When monoclinic TiScNa₂O₄ (P2/m) (+2.4% biaxial strain in the (001) plane) is calculated with DFT (r2SCAN), the lattice constant a is 5.505 Å, the lattice constant b is 3.163 Å, the lattice constant c is 5.607 Å, the density is 3.645 g/cm³, the mean distance to the nearest neighbour is 2.182 Å and the shortest distance from Ti to its first shell of neighbours is 2.089 Å.
When TaFeB (Cmcm) (at 8 GPa) is calculated with DFT (r2SCAN), the lattice constant a is 3.183 Å, the lattice constant b is 13.73 Å, the lattice constant c is 3.038 Å, the density is 12.39 g/cm³, the mean distance to the nearest neighbour is 2.159 Å and the mean distance from the Fe site to its first shell of neighbours is 2.332 Å.
In the lab, unstrained ZnS (15R, R3m) shows a = 3.82, c = 46.8 Å (hexagonal axes). In the lab, unstrained ZnS (hexagonal, P63mc) shows a density of 4.09 g/cm³. We ran DFT (r2SCAN) on 15R-ZnS (R3m) (+3% biaxial strain in the (0001) plane) and found that its lattice constant a is 3.922 Å, its lattice constant c is 45.89 Å, its density is 3.971 g/cm³, its mean distance to the nearest neighbour is 2.343 Å, its shortest distance from S to its first shell of neighbours is 2.341 Å and its longest distance from S to its first shell of neighbours is 2.376 Å.
We ran DFT (r2SCAN) on trigonal IrMo₂O₆ (P3̄m1) (at 10 GPa) (remark: not the ground state) and found that its lattice constant a is 3.479 Å, its lattice constant c is 8.265 Å, its density is 9.204 g/cm³, its mean distance to the nearest neighbour is 2.079 Å, its shortest distance from Mo to its first shell of neighbours is 2.093 Å and its longest distance from Mo to its first shell of neighbours is 2.125 Å.
When trigonal Mo₂WTaC₄ (P3m1) (at 4.5 GPa) is calculated with DFT (r2SCAN), the lattice constant a is 2.931 Å, the lattice constant c is 11.33 Å, the density is 11.91 g/cm³, the mean distance to the nearest neighbour is 2.190 Å, the shortest distance from W to its first shell of neighbours is 2.175 Å and the longest distance from W to its first shell of neighbours is 2.208 Å.
We ran DFT (r2SCAN) on trigonal TiV₂Si₂C₅ (P3m1) (+0.5% biaxial strain in the (0001) plane) and found that its lattice constant a is 3.166 Å, its lattice constant c is 13.13 Å, its density is 3.874 g/cm³, its mean distance to the nearest neighbour is 1.917 Å, its shortest distance from C to its first shell of neighbours is 1.859 Å and its longest distance from C to its first shell of neighbours is 2.098 Å.
We ran hybrid DFT (HSE06) on Rb4TeSSe4 (Cm) (+2.4% biaxial strain in the (100) plane) and found that its lattice constant a is 10.94 Å, its lattice constant b is 8.122 Å, its lattice constant c is 8.324 Å, its density is 3.672 g/cm³, its mean distance to the nearest neighbour is 2.811 Å and its shortest distance from Te to its first shell of neighbours is 2.540 Å.
We ran DFT-PBEsol on KScIn2Br6 (R3) (at 1.5 GPa) and found that its lattice constant a is 7.958 Å, its lattice constant c is 16.61 Å, its density is 4.337 g/cm³, its mean distance to the nearest neighbour is 2.759 Å, its shortest distance from Sc to its first shell of neighbours is 2.595 Å and its longest distance from Sc to its first shell of neighbours is 2.633 Å.
We ran DFT-PBEsol on BeZn3Te4 (I-42m) and found that its lattice constant a is 5.955 Å, its lattice constant c is 11.89 Å, its density is 5.636 g/cm³ and its mean distance to the nearest neighbour is 2.513 Å.
We ran DFT (r2SCAN) on tetragonal PdMn₂Hf₃ (P4/mmm) (-1% biaxial strain in the (110) plane) and found that its lattice constant a is 3.188 Å, its lattice constant c is 9.503 Å, its density is 12.93 g/cm³, its mean distance to the nearest neighbour is 2.689 Å, its shortest distance from Hf to its first shell of neighbours is 2.639 Å and its longest distance from Hf to its first shell of neighbours is 3.188 Å.
When monoclinic NbTaLa₂O₈ (C2) (+0.8% biaxial strain in the (100) plane) is calculated with hybrid DFT (HSE06), the lattice constant a is 7.294 Å, the lattice constant b is 11.57 Å, the lattice constant c is 5.202 Å, the density is 6.771 g/cm³, the mean distance to the nearest neighbour is 1.971 Å and the shortest distance from O to its first shell of neighbours is 1.838 Å.
When Sc4As2PSe (P4/mmm) is calculated with DFT (r2SCAN), the lattice constant a is 5.425 Å, the lattice constant c is 5.427 Å, the density is 4.570 g/cm³ and the mean distance to the nearest neighbour is 2.713 Å.